{"formula": "Al3Co3Ta2", "sg": "P-4m2, No. 115", "case": "point defect Fe_Co (next to 6 Al, 2 Co and 4 Ta), 1 in 12", "xc": "MACE-MPA-0 (machine-learned potential)", "energy of substitution [eV]": 0.10}
{"formula": "Cu3KNa2P2", "sg": "R-3m, No. 166", "case": "point defect Sr_Na, 1 in 8", "xc": "HSE06", "remark": "doubtful: it includes the strain energy of another functional's geometry", "energy of substitution [eV]": -0.27}
{"formula": "AuGe2Zr", "sg": "C2/m, No. 12", "case": "point defect Hg_Au, 1 in 8", "xc": "SevenNet-l3i5 (machine-learned potential)", "energy of substitution [eV]": 0.84}
{"formula": "Au4Ga3Y2Zn", "sg": "C222, No. 21", "case": "point defect Ni_Au (site 2 of 3), 1 in 12", "xc": "optPBE-vdW", "remark": "doubtful: it includes the strain energy of another functional's geometry", "energy of substitution [eV]": -0.01}
{"formula": "Hf3S5Se5Ta2", "sg": "P3m1, No. 156", "case": "point defect As_S (site 1 of 5), 1 in 15", "xc": "optB88-vdW", "remark": "doubtful: it includes the strain energy of another functional's geometry", "energy of substitution [eV]": 1.66}
{"formula": "ZnO", "sg": "F-43m", "case": "Pt substituting for Zn, 1 in 16", "xc": "r2SCAN", "energy of substitution [eV]": 5.69}
{"formula": "C2TiW", "sg": "Pmm2, No. 25", "case": "point defect Ta_Ti, 1 in 8", "xc": "PET-MAD-S 1.6 (machine-learned potential)", "energy of substitution [eV]": 0.18}
{"formula": "Se4SnSr2", "sg": "Ama2, No. 40", "case": "point defect Cl_Se (4-fold site), 1 in 16", "xc": "r2SCAN+D3(BJ)-ATM", "energy of substitution [eV]": -0.52}
{"formula": "GeRh2SiSr", "sg": "I4mm, No. 107", "case": "point defect As_Ge, 1 in 5", "xc": "GAM", "remark": "doubtful: it includes the strain energy of another functional's geometry", "energy of substitution [eV]": 0.00}
{"formula": "CaLa2HfO6", "sg": "R3", "case": "Bi substituting for Hf, 1 in 4", "xc": "WC", "remark": "doubtful: it includes the strain energy of another functional's geometry", "energy of substitution [eV]": 8.77}
{"formula": "CdAl2SnO6", "sg": "P-3m1", "case": "Bi substituting for Cd, 1 in 4", "xc": "LDA", "remark": "doubtful: it includes the strain energy of another functional's geometry", "energy of substitution [eV]": -1.02}
{"formula": "Nb2PdTe6", "case": "point defect Ir_Nb in a sheet, 1 in 6", "xc": "r2SCAN", "energy of substitution [eV]": 1.86}
{"formula": "Mg3N2", "sg": "P63/mmc", "case": "S substituting for N (5-fold site), 1 in 28", "xc": "LDA", "remark": "doubtful: it includes the strain energy of another functional's geometry", "energy of substitution [eV]": 1.82}
{"formula": "Ir4Mg3Nb", "sg": "P4/mmm, No. 123", "case": "point defect Sn_Mg (site 3 of 3), 1 in 12", "xc": "HSE06", "energy of substitution [eV]": -0.28}
{"formula": "Ta2WSe4Te2", "sg": "P3m1", "case": "I substituting for Se (site 2 of 4), 1 in 16", "xc": "HSE06", "remark": "doubtful: it includes the strain energy of another functional's geometry", "energy of substitution [eV]": 0.03}
{"formula": "In2N6Sc3Y", "sg": "P3m1, No. 156", "case": "point defect S_N (site 1 of 6), 1 in 24", "xc": "r2SCAN", "remark": "doubtful", "energy of substitution [eV]": 0.85}
{"formula": "ClI2Ti", "sg": "Ama2, No. 40", "case": "point defect Hf_Ti, 1 in 8", "xc": "rMS-RPBEl", "remark": "doubtful: it includes the strain energy of another functional's geometry", "energy of substitution [eV]": -1.03}
{"formula": "Al6Ir5", "sg": "C2/m, No. 12", "case": "point defect Zn_Al (12-fold site), 1 in 18", "xc": "PBEsol", "energy of substitution [eV]": 1.12}
{"formula": "CaNb6Sn6", "sg": "P6/mmm, No. 191", "case": "point defect Al_Sn (site 2 of 3), 1 in 18", "xc": "rev-vdW-DF2", "remark": "doubtful: it includes the strain energy of another functional's geometry", "energy of substitution [eV]": 0.23}
{"formula": "WZ indium phosphide", "case": "point defect Li_In, 1 in 18", "xc": "LDA", "remark": "doubtful: it includes the strain energy of another functional's geometry", "energy of substitution [eV]": 1.30}
{"formula": "Cl6K3Sc", "sg": "R-3, No. 148", "case": "point defect Ti_Sc, 1 in 4", "xc": "PET-OMat-S (machine-learned potential)", "energy of substitution [eV]": 2.32}
{"formula": "NbPd8Ti2", "sg": "P-1, No. 2", "case": "point defect Au_Pd (site 1 of 4), 1 in 24", "xc": "BEEF-vdW", "remark": "doubtful: it includes the strain energy of another functional's geometry", "energy of substitution [eV]": 0.28}
{"formula": "cubic titanium carbide", "case": "point defect Co_Ti, 1 in 16", "xc": "optPBE-vdW", "remark": "doubtful: it includes the strain energy of another functional's geometry", "energy of substitution [eV]": 4.13}
{"formula": "L12 AuCu3", "case": "point defect Co_Au, 1 in 8", "xc": "PBEsol", "energy of substitution [eV]": 0.92}